r²SCAN shifted to the HSE06 gap + SOC predicts that KTlSiF6 [P312] has a direct absorption onset at α = 1 μm⁻¹ of 6.39 eV, a calculated energy difference ΔE (absorption onset minus band gap) of 0.00 eV, a direct absorption onset at α = 10 μm⁻¹ of 6.72 eV, a direct optical absorption coefficient α at λ = 589 nm of 0.00 per μm and an ideal solar cell efficiency for a 0.5 μm thick absorber with direct absorption only of 0.0 %.